{"formula": "tetragonal IrCr", "sg": "P4/mmm", "case": "(101) facet, 6.4 Å thin film", "xc": "WC", "remark": "doubtful", "total magnetic moment per atom [μB/atom]": 0.33}
{"formula": "HoTiGe", "sg": "P4/nmm", "xc": "PBEsol+U", "total magnetic moment per atom [μB/atom]": 1.30}